First-principles data

| compound | case | functional | remark | result |
|---|---|---|---|---|
| interstitial H in a-InGaZnO<sub>4</sub> at a reduced density of 4.75 g/cm³ | 168-atom supercell, sample 8 | HSE06 + transition-state theory with r2SCAN prefactors | a learned potential made the glass; the activation energy is too high, to judge by measurements | log10 of the diffusivity's Arrhenius prefactor in cm²/s (charge +1, 100 to 400 °C) -1.8 |
| an O vacancy in amorphous In-Ga-Zn oxide (In:Ga:Zn = 1:3:6) | 154-atom sample no. 8 | HSE06 + transition-state theory with r2SCAN prefactors | a learned potential made the glass; not checked against measurements | log10 of the diffusivity's Arrhenius prefactor in cm²/s (charge +2, 100 to 400 °C) -1.2 |
| oxygen vacancy in amorphous mixed In–Ga oxide, metal ratio In:Ga = 2:1 | 180-atom supercell, sample 8 | DD-PBE0 + transition-state theory with r2SCAN prefactors | a learned potential made the glass; not checked against measurements | log10 of the diffusivity's Arrhenius prefactor in cm²/s (charge +2, 100 to 400 °C) -1.2 |
| H at an interstitial site in amorphous In-Ga-Zn oxide (In:Ga:Zn = 3:2:1 at. ratio) | 174-atom supercell, sample 3 | DD-PBE0 + transition-state theory with r2SCAN prefactors | a learned potential made the glass; the activation energy is too high, to judge by measurements | log10 of the diffusivity's Arrhenius prefactor in cm²/s (charge +1, 100 to 400 °C) -0.2 |